DFT results

Formula & Space group & Theory & Result \\
\hline
Ba$_{3}$PtO$_{4}$ & C2/m & HSEsol & formation energy per atom -2.26 eV atom⁻¹ \\
lead chromate (PbCrO$_{4}$) & I4$_{1}$/amd & r2SCAN & modulus of rigidity 15 GPa; tensile modulus 42 GPa \\